Calculated properties

r2SCAN+rVV10 gives RhVTe4 (Cm) a layer net moment of 0.56 μB per formula unit, a layer thickness between outermost nuclei of 3.71 Å, a layer spacing in the crystal of 6.25 Å and a shortest contact between layers of 3.68 Å.